Simulation summary

Zn2GeSiP4 [I-4] was studied in HSE06, where its calculated band gap equals 1.94 eV.

orthorhombic TiSc4O8 [Amm2] was studied in DD-r2SCANH, where its calculated band gap equals 6.07 eV.

Within r2SCAN, hexagonal Al3AsS6 [P63] is found to have a calculated band gap of 2.91 eV.

Within HSE06, orthorhombic BaCsSb [Pnma] is found to have a calculated band gap of 1.80 eV.

triclinic CsInSeO3Br2 [P-1] was studied in HSE06, where its calculated band gap equals 4.61 eV.

tetragonal Zn2Ni4Ti4Ge5 [I-4] was studied in HSE06, where its calculated band gap equals 0.64 eV.

monoclinic HfYBaN3 [C2/c] was studied in HSEsol, where its calculated band gap equals 2.47 eV.

hexagonal Sn5Pt4Sc [P-6m2] was studied in PBEsol, where its calculated band gap equals 0.00 eV.